Computed values

When the yttrium copper antimonide YCuSb2 (P4/nmm) (structure optimized with r2SCAN) is calculated with HSE06 + Boltzmann transport with a constant mean free path (remark: the same calculation in r2SCAN missed its lab check; the mean Hall coefficient's sign depends on the scattering that is assumed; so anisotropic that a polycrystal's value can lie far from the mean), the weak-field ordinary Hall coefficient at 295 K with the magnetic field along the a axis is 1.08 ×10⁻¹⁰ m³/C, the 295 K low-field ordinary Hall coefficient (B along c, electrons negative, holes positive) is 3.58 ×10⁻¹⁰ m³/C and the directional mean of the ordinary Hall coefficient for ωcτ ≪ 1 at 295 K (RH < 0 for electrons) is 1.91 ×10⁻¹⁰ m³/C.
When CaAuGa (Pnma) (r2SCAN structure, axes b < a < c) is calculated with r²SCAN + SOC + Boltzmann transport with a constant relaxation time (remark: the same calculation in r2SCAN missed its lab check on Hall coefficients for a constant mean free path; the mean Hall coefficient's sign depends on the scattering that is assumed), the weak-field ordinary Hall coefficient at 295 K with the magnetic field along the a axis is 4.58 ×10⁻¹⁰ m³/C, the ordinary low-field Hall coefficient RH for B ∥ b at 295 K (negative for electrons) is -3.50 ×10⁻¹⁰ m³/C, the 295 K low-field ordinary Hall coefficient (B along c, electrons negative, holes positive) is 0.119 ×10⁻¹⁰ m³/C and the directional mean of the ordinary Hall coefficient for ωcτ ≪ 1 at 295 K (RH < 0 for electrons) is 0.400 ×10⁻¹⁰ m³/C.
When the lithium nickel phosphide Li2Ni12P7 (P-6) (structure optimized with r2SCAN) is calculated with r²SCAN + Boltzmann transport with a constant relaxation time (remark: this method missed its lab check on Hall coefficients for a constant mean free path; a component's sign depends on the scattering that is assumed; so anisotropic that a polycrystal's value can lie far from the mean), the weak-field ordinary Hall coefficient at 295 K with the magnetic field along the a axis is 6.08 ×10⁻¹⁰ m³/C, the 295 K low-field ordinary Hall coefficient (B along c, electrons negative, holes positive) is -2.45 ×10⁻¹⁰ m³/C and the directional mean of the ordinary Hall coefficient for ωcτ ≪ 1 at 295 K (RH < 0 for electrons) is 3.23 ×10⁻¹⁰ m³/C.
We ran HSE06 + Boltzmann transport with a constant mean free path on Nb4B3C2 (Cmcm) (DFT-r2SCAN optimised structure, c0 < a0 < b0) (remark: the same calculation in r2SCAN missed its lab check; so anisotropic that a polycrystal's value can lie far from the mean) and found that its weak-field ordinary Hall coefficient at 295 K with the magnetic field along the a axis is -5.75 ×10⁻¹⁰ m³/C, its ordinary low-field Hall coefficient RH for B ∥ b at 295 K (negative for electrons) is -5.76 ×10⁻¹⁰ m³/C, its 295 K low-field ordinary Hall coefficient (B along c, electrons negative, holes positive) is -4.35 ×10⁻¹⁰ m³/C and its directional mean of the ordinary Hall coefficient for ωcτ ≪ 1 at 295 K (RH < 0 for electrons) is -5.29 ×10⁻¹⁰ m³/C.
We ran HSE06 + Boltzmann transport with a constant mean free path on LaPd2Si2 (I4/mmm) (r2SCAN structure) (remark: the same calculation in r2SCAN missed its lab check) and found that its weak-field ordinary Hall coefficient at 295 K with the magnetic field along the a axis is 1.67 ×10⁻¹⁰ m³/C, its 295 K low-field ordinary Hall coefficient (B along c, electrons negative, holes positive) is -1.53 ×10⁻¹⁰ m³/C and its directional mean of the ordinary Hall coefficient for ωcτ ≪ 1 at 295 K (RH < 0 for electrons) is 0.600 ×10⁻¹⁰ m³/C.
When CaPtSn (Pnma) (r2SCAN structure, axes b < a < c) is calculated with r²SCAN + SOC + Boltzmann transport with a constant mean free path (remark: the same calculation in r2SCAN missed its lab check; the mean Hall coefficient's sign depends on the scattering that is assumed), the weak-field ordinary Hall coefficient at 295 K with the magnetic field along the a axis is 3.22 ×10⁻¹⁰ m³/C, the ordinary low-field Hall coefficient RH for B ∥ b at 295 K (negative for electrons) is -1.43 ×10⁻¹⁰ m³/C, the 295 K low-field ordinary Hall coefficient (B along c, electrons negative, holes positive) is -4.41 ×10⁻¹⁰ m³/C and the directional mean of the ordinary Hall coefficient for ωcτ ≪ 1 at 295 K (RH < 0 for electrons) is -0.871 ×10⁻¹⁰ m³/C.
We ran r²SCAN + SOC + Boltzmann transport with a constant relaxation time on the titanium osmium germanide TiOsGe (Ima2) (DFT-r2SCAN optimised structure, c0 < a0 < b0) (remark: the same calculation in r2SCAN missed its lab check on Hall coefficients for a constant mean free path; the mean Hall coefficient's sign depends on the scattering that is assumed; so anisotropic that a polycrystal's value can lie far from the mean) and found that its weak-field ordinary Hall coefficient at 295 K with the magnetic field along the a axis is -10.1 ×10⁻¹⁰ m³/C, its ordinary low-field Hall coefficient RH for B ∥ b at 295 K (negative for electrons) is 3.83 ×10⁻¹⁰ m³/C, its 295 K low-field ordinary Hall coefficient (B along c, electrons negative, holes positive) is -5.15 ×10⁻¹⁰ m³/C and its directional mean of the ordinary Hall coefficient for ωcτ ≪ 1 at 295 K (RH < 0 for electrons) is -3.81 ×10⁻¹⁰ m³/C.
We ran r²SCAN + Boltzmann transport with electron-phonon scattering on the Hf-Au compound HfAu (P4/nmm) (remark: this method missed its lab check on Hall coefficients for a constant mean free path) and found that its weak-field ordinary Hall coefficient at 295 K with the magnetic field along the a axis is 0.078 ×10⁻¹⁰ m³/C, its 295 K low-field ordinary Hall coefficient (B along c, electrons negative, holes positive) is 1.54 ×10⁻¹⁰ m³/C, its directional mean of the ordinary Hall coefficient for ωcτ ≪ 1 at 295 K (RH < 0 for electrons) is 0.564 ×10⁻¹⁰ m³/C and its phonon-limited Hall mobility at 295 K from direction-averaged transport coefficients is 3.6 cm²/(V s).
We ran r²SCAN + Boltzmann transport with a constant mean free path on hcp calcium (P6_3/mmc) (structure optimized with r2SCAN) (remark: this method missed its lab check; the mean Hall coefficient's sign depends on the scattering that is assumed; the bands' parts of the mean Hall coefficient nearly cancel, so unequal scattering could change even its sign) and found that its weak-field ordinary Hall coefficient at 295 K with the magnetic field along the a axis is 0.192 ×10⁻¹⁰ m³/C, its 295 K low-field ordinary Hall coefficient (B along c, electrons negative, holes positive) is 0.688 ×10⁻¹⁰ m³/C and its directional mean of the ordinary Hall coefficient for ωcτ ≪ 1 at 295 K (RH < 0 for electrons) is 0.358 ×10⁻¹⁰ m³/C.
When the Zr-Cu-Cd compound ZrCu2Cd (Fm-3m) (structure optimized with r2SCAN) is calculated with PBEsol + Boltzmann transport with a constant relaxation time (remark: the same calculation in r2SCAN missed its lab check on Hall coefficients for a constant mean free path), the weak-field ordinary Hall coefficient at 295 K is 1.03 ×10⁻¹⁰ m³/C.
When the calcium palladium germanide CaPd2Ge2 (I4/mmm) (structure optimized with r2SCAN) is calculated with LAK + Boltzmann transport with a constant mean free path (remark: the same calculation in r2SCAN missed its lab check), the weak-field ordinary Hall coefficient at 295 K with the magnetic field along the a axis is 0.470 ×10⁻¹⁰ m³/C, the 295 K low-field ordinary Hall coefficient (B along c, electrons negative, holes positive) is 0.922 ×10⁻¹⁰ m³/C and the directional mean of the ordinary Hall coefficient for ωcτ ≪ 1 at 295 K (RH < 0 for electrons) is 0.621 ×10⁻¹⁰ m³/C.
When ScPt2Sn (Fm-3m) (r2SCAN structure) is calculated with HSE06 + Boltzmann transport with a constant mean free path (remark: the same calculation in r2SCAN missed its lab check; the lattice has imaginary phonons at 295 K in one or more functionals), the weak-field ordinary Hall coefficient at 295 K is 0.427 ×10⁻¹⁰ m³/C.
We ran r²SCAN + Boltzmann transport with a constant mean free path on Li3In2 (R-3m) (r2SCAN structure) (remark: this method missed its lab check) and found that its weak-field ordinary Hall coefficient at 295 K with the magnetic field along the a axis is 2.57 ×10⁻¹⁰ m³/C, its 295 K low-field ordinary Hall coefficient (B along c, electrons negative, holes positive) is 5.60 ×10⁻¹⁰ m³/C and its directional mean of the ordinary Hall coefficient for ωcτ ≪ 1 at 295 K (RH < 0 for electrons) is 3.58 ×10⁻¹⁰ m³/C.
When alpha-La3Al11 (r²SCAN geometry, a < b < c setting) is calculated with r²SCAN + SOC + Boltzmann transport with a constant relaxation time (remark: the same calculation in r2SCAN missed its lab check on Hall coefficients for a constant mean free path; the mean Hall coefficient's sign depends on the scattering that is assumed), the weak-field ordinary Hall coefficient at 295 K with the magnetic field along the a axis is -2.46 ×10⁻¹⁰ m³/C, the ordinary low-field Hall coefficient RH for B ∥ b at 295 K (negative for electrons) is 1.68 ×10⁻¹⁰ m³/C, the 295 K low-field ordinary Hall coefficient (B along c, electrons negative, holes positive) is 0.826 ×10⁻¹⁰ m³/C and the directional mean of the ordinary Hall coefficient for ωcτ ≪ 1 at 295 K (RH < 0 for electrons) is 0.016 ×10⁻¹⁰ m³/C.
We ran r²SCAN + Boltzmann transport with a constant mean free path on Ti2SnC MAX phase (P63/mmc) (r2SCAN structure) (remark: this method missed its lab check; so anisotropic that a polycrystal's value can lie far from the mean) and found that its weak-field ordinary Hall coefficient at 295 K with the magnetic field along the a axis is -1.71 ×10⁻¹⁰ m³/C, its 295 K low-field ordinary Hall coefficient (B along c, electrons negative, holes positive) is -1.11 ×10⁻¹⁰ m³/C and its directional mean of the ordinary Hall coefficient for ωcτ ≪ 1 at 295 K (RH < 0 for electrons) is -1.51 ×10⁻¹⁰ m³/C.
When the niobium nickel silicide NbNiSi (Pnma) (crystal structure from r2SCAN, cell edges b, a, c in order of increasing length) is calculated with PBEsol + Boltzmann transport with a constant mean free path (remark: the same calculation in r2SCAN missed its lab check; a component's sign depends on the scattering that is assumed), the weak-field ordinary Hall coefficient at 295 K with the magnetic field along the a axis is 1.84 ×10⁻¹⁰ m³/C, the ordinary low-field Hall coefficient RH for B ∥ b at 295 K (negative for electrons) is -2.01 ×10⁻¹⁰ m³/C, the 295 K low-field ordinary Hall coefficient (B along c, electrons negative, holes positive) is -4.27 ×10⁻¹⁰ m³/C and the directional mean of the ordinary Hall coefficient for ωcτ ≪ 1 at 295 K (RH < 0 for electrons) is -1.48 ×10⁻¹⁰ m³/C.
When the lithium germanide LiGe (I4_1/amd) (structure optimized with r2SCAN) is calculated with LAK + Boltzmann transport with a constant mean free path (remark: the same calculation in r2SCAN missed its lab check), the weak-field ordinary Hall coefficient at 295 K with the magnetic field along the a axis is 5.46 ×10⁻¹⁰ m³/C, the 295 K low-field ordinary Hall coefficient (B along c, electrons negative, holes positive) is 0.898 ×10⁻¹⁰ m³/C and the directional mean of the ordinary Hall coefficient for ωcτ ≪ 1 at 295 K (RH < 0 for electrons) is 3.94 ×10⁻¹⁰ m³/C.
When Bi4I (C2/m) (r2SCAN structure, axes b < c < a) is calculated with LAK + Boltzmann transport with a constant mean free path (remark: the same calculation in r2SCAN missed its lab check; without dispersion, so weakly bound layers or chains may lie too far apart; the mean Hall coefficient's sign depends on the scattering that is assumed; so anisotropic that a polycrystal's value can lie far from the mean), the directional mean of the ordinary Hall coefficient for ωcτ ≪ 1 at 295 K (RH < 0 for electrons) is 20.4 ×10⁻¹⁰ m³/C.
We ran PBEsol + Boltzmann transport with a constant relaxation time on the tantalum germanide Ta5Ge3 (I4/mcm) (structure optimized with r2SCAN) (remark: the same calculation in r2SCAN missed its lab check on Hall coefficients for a constant mean free path; the mean Hall coefficient's sign depends on the scattering that is assumed) and found that its weak-field ordinary Hall coefficient at 295 K with the magnetic field along the a axis is -9.11 ×10⁻¹⁰ m³/C, its 295 K low-field ordinary Hall coefficient (B along c, electrons negative, holes positive) is 5.64 ×10⁻¹⁰ m³/C and its directional mean of the ordinary Hall coefficient for ωcτ ≪ 1 at 295 K (RH < 0 for electrons) is -4.20 ×10⁻¹⁰ m³/C.
We ran RPBE + Boltzmann transport with electron-phonon scattering on γ-zirconium monohydride (remark: the same calculation in r2SCAN missed its lab check on Hall coefficients for a constant mean free path; so anisotropic that a polycrystal's value can lie far from the mean) and found that its weak-field ordinary Hall coefficient at 295 K with the magnetic field along the a axis is 0.221 ×10⁻¹⁰ m³/C, its 295 K low-field ordinary Hall coefficient (B along c, electrons negative, holes positive) is 2.40 ×10⁻¹⁰ m³/C, its directional mean of the ordinary Hall coefficient for ωcτ ≪ 1 at 295 K (RH < 0 for electrons) is 0.949 ×10⁻¹⁰ m³/C and its phonon-limited Hall mobility at 295 K from direction-averaged transport coefficients is 3.6 cm²/(V s).
When stannite-type Cu2HgSnTe4 (structure optimized with r2SCAN) is calculated with PBEsol + Boltzmann transport with a constant mean free path (remark: the same calculation in r2SCAN missed its lab check; without dispersion, so weakly bound layers or chains may lie too far apart; its Fermi surface is small, so slight doping could change this greatly; it has a gap, or nearly one, in some functional, so may be no metal), the weak-field ordinary Hall coefficient at 295 K with the magnetic field along the a axis is 60.1 ×10⁻¹⁰ m³/C, the 295 K low-field ordinary Hall coefficient (B along c, electrons negative, holes positive) is -89.0 ×10⁻¹⁰ m³/C and the directional mean of the ordinary Hall coefficient for ωcτ ≪ 1 at 295 K (RH < 0 for electrons) is 10.4 ×10⁻¹⁰ m³/C.
We ran HSE06 + Boltzmann transport with a constant relaxation time on YNiB4 (I4/mmm) (r2SCAN structure) (remark: the same calculation in r2SCAN missed its lab check on Hall coefficients for a constant mean free path; a component's sign depends on the scattering that is assumed) and found that its weak-field ordinary Hall coefficient at 295 K with the magnetic field along the a axis is 1.55 ×10⁻¹⁰ m³/C, its 295 K low-field ordinary Hall coefficient (B along c, electrons negative, holes positive) is -14.2 ×10⁻¹⁰ m³/C and its directional mean of the ordinary Hall coefficient for ωcτ ≪ 1 at 295 K (RH < 0 for electrons) is -3.69 ×10⁻¹⁰ m³/C.
When the lithium palladium hydride LiPdH (P4/mmm) (structure optimized with r2SCAN) is calculated with LAK + Boltzmann transport with a constant mean free path (remark: the same calculation in r2SCAN missed its lab check; a component's sign depends on the scattering that is assumed), the weak-field ordinary Hall coefficient at 295 K with the magnetic field along the a axis is -2.98 ×10⁻¹⁰ m³/C, the 295 K low-field ordinary Hall coefficient (B along c, electrons negative, holes positive) is 3.33 ×10⁻¹⁰ m³/C and the directional mean of the ordinary Hall coefficient for ωcτ ≪ 1 at 295 K (RH < 0 for electrons) is -0.874 ×10⁻¹⁰ m³/C.
When the cesium rhodium arsenide CsRh2As2 (I4/mmm) (structure optimized with r2SCAN) is calculated with PBEsol + Boltzmann transport with a constant mean free path (remark: the same calculation in r2SCAN missed its lab check; so anisotropic that a polycrystal's value can lie far from the mean), the weak-field ordinary Hall coefficient at 295 K with the magnetic field along the a axis is -7.69 ×10⁻¹⁰ m³/C, the 295 K low-field ordinary Hall coefficient (B along c, electrons negative, holes positive) is -9.02 ×10⁻¹⁰ m³/C and the directional mean of the ordinary Hall coefficient for ωcτ ≪ 1 at 295 K (RH < 0 for electrons) is -8.13 ×10⁻¹⁰ m³/C.
We ran PBEsol + Boltzmann transport with a constant mean free path on the Ba-Ag compound BaAg (Pnma) (r2SCAN-relaxed structure, b < c < a) (remark: the same calculation in r2SCAN missed its lab check; the mean Hall coefficient's sign depends on the scattering that is assumed) and found that its weak-field ordinary Hall coefficient at 295 K with the magnetic field along the a axis is 0.686 ×10⁻¹⁰ m³/C, its ordinary low-field Hall coefficient RH for B ∥ b at 295 K (negative for electrons) is -6.08 ×10⁻¹⁰ m³/C, its 295 K low-field ordinary Hall coefficient (B along c, electrons negative, holes positive) is 1.17 ×10⁻¹⁰ m³/C and its directional mean of the ordinary Hall coefficient for ωcτ ≪ 1 at 295 K (RH < 0 for electrons) is -1.41 ×10⁻¹⁰ m³/C.
When La4C5Cl2 (C2/m) (r2SCAN-relaxed structure, b < c < a) is calculated with r²SCAN + Boltzmann transport with a constant relaxation time (remark: this method missed its lab check on Hall coefficients for a constant mean free path), the directional mean of the ordinary Hall coefficient for ωcτ ≪ 1 at 295 K (RH < 0 for electrons) is -8.17 ×10⁻¹⁰ m³/C.
We ran r²SCAN + SOC + Boltzmann transport with a constant relaxation time on C16 Zr2Ni (I4/mcm) (structure optimized with r2SCAN) (remark: the same calculation in r2SCAN missed its lab check on Hall coefficients for a constant mean free path; the mean Hall coefficient's sign depends on the scattering that is assumed) and found that its weak-field ordinary Hall coefficient at 295 K with the magnetic field along the a axis is 1.62 ×10⁻¹⁰ m³/C, its 295 K low-field ordinary Hall coefficient (B along c, electrons negative, holes positive) is -4.12 ×10⁻¹⁰ m³/C and its directional mean of the ordinary Hall coefficient for ωcτ ≪ 1 at 295 K (RH < 0 for electrons) is -0.290 ×10⁻¹⁰ m³/C.
When the Pd-Al compound Pd5Al3 (Pbam) (DFT-r2SCAN optimised structure, c0 < a0 < b0) is calculated with LAK + Boltzmann transport with a constant relaxation time (remark: the same calculation in r2SCAN missed its lab check on Hall coefficients for a constant mean free path; a component's sign depends on the scattering that is assumed), the weak-field ordinary Hall coefficient at 295 K with the magnetic field along the a axis is 0.271 ×10⁻¹⁰ m³/C, the ordinary low-field Hall coefficient RH for B ∥ b at 295 K (negative for electrons) is -1.67 ×10⁻¹⁰ m³/C, the 295 K low-field ordinary Hall coefficient (B along c, electrons negative, holes positive) is -3.09 ×10⁻¹⁰ m³/C and the directional mean of the ordinary Hall coefficient for ωcτ ≪ 1 at 295 K (RH < 0 for electrons) is -1.50 ×10⁻¹⁰ m³/C.
When the calcium silver germanide CaAg2Ge2 (I4/mmm) (structure optimized with r2SCAN) is calculated with r²SCAN + Boltzmann transport with a constant mean free path (remark: this method missed its lab check; the mean Hall coefficient's sign depends on the scattering that is assumed; the bands' parts of the mean Hall coefficient nearly cancel, so unequal scattering could change even its sign), the weak-field ordinary Hall coefficient at 295 K with the magnetic field along the a axis is 0.347 ×10⁻¹⁰ m³/C, the 295 K low-field ordinary Hall coefficient (B along c, electrons negative, holes positive) is -0.072 ×10⁻¹⁰ m³/C and the directional mean of the ordinary Hall coefficient for ωcτ ≪ 1 at 295 K (RH < 0 for electrons) is 0.208 ×10⁻¹⁰ m³/C.
When NbIr (P4/mmm) (r2SCAN structure) is calculated with r²SCAN + Boltzmann transport with a constant mean free path (remark: this method missed its lab check; the lattice has imaginary phonons at 295 K in one or more functionals), the weak-field ordinary Hall coefficient at 295 K with the magnetic field along the a axis is 0.907 ×10⁻¹⁰ m³/C, the 295 K low-field ordinary Hall coefficient (B along c, electrons negative, holes positive) is 0.316 ×10⁻¹⁰ m³/C and the directional mean of the ordinary Hall coefficient for ωcτ ≪ 1 at 295 K (RH < 0 for electrons) is 0.710 ×10⁻¹⁰ m³/C.
We ran r²SCAN + SOC + Boltzmann transport with a constant mean free path on the tantalum cobalt silicide TaCoSi (Pnma) (crystal structure from r2SCAN, cell edges b, a, c in order of increasing length) (remark: the same calculation in r2SCAN missed its lab check; the mean Hall coefficient's sign depends on the scattering that is assumed) and found that its weak-field ordinary Hall coefficient at 295 K with the magnetic field along the a axis is -14.1 ×10⁻¹⁰ m³/C, its ordinary low-field Hall coefficient RH for B ∥ b at 295 K (negative for electrons) is 13.5 ×10⁻¹⁰ m³/C, its 295 K low-field ordinary Hall coefficient (B along c, electrons negative, holes positive) is 12.7 ×10⁻¹⁰ m³/C and its directional mean of the ordinary Hall coefficient for ωcτ ≪ 1 at 295 K (RH < 0 for electrons) is 4.04 ×10⁻¹⁰ m³/C.
When ZrTe (P-6m2) (r2SCAN structure) is calculated with r²SCAN + Boltzmann transport with a constant relaxation time (remark: this method missed its lab check on Hall coefficients for a constant mean free path; its Fermi surface is small, so slight doping could change this greatly; a component's sign depends on the scattering that is assumed), the weak-field ordinary Hall coefficient at 295 K with the magnetic field along the a axis is 438 ×10⁻¹⁰ m³/C, the 295 K low-field ordinary Hall coefficient (B along c, electrons negative, holes positive) is 194 ×10⁻¹⁰ m³/C and the directional mean of the ordinary Hall coefficient for ωcτ ≪ 1 at 295 K (RH < 0 for electrons) is 357 ×10⁻¹⁰ m³/C.